{"compound": "GaP", "space_group": "F-43m", "system": "P primary knock-on atom (PKA), single 13.1 eV recoil event, 4 Ga nearest neighbours, 144-atom supercell at 0 K, initial velocity ~3° from [100] and 52° from the vector to one of those neighbours, aimed to miss the Ga atom 4.2 Å ahead by 1.8 Å", "method": "DFT (r2SCAN)", "remark": "not checked against measurements", "total formation energy of the relaxed residual defects [eV]": 7.65}
{"compound": "SiC", "space_group": "P63mc", "system": "recoiling Si atom, 4H polytype, on one of the polytype's inequivalent sites, bonded to 4 C, 192-atom cell at 0 K, kicked about 3° off [11-20], 37° from pointing at a bonded neighbour, on a line that passes 0.2 Å from the Si atom 3.1 Å ahead, one trajectory after a recoil of 56.3 eV", "method": "PBEsol on r2SCAN geometries", "remark": "not checked against measurements", "total formation energy of the relaxed residual defects [eV]": 10.78}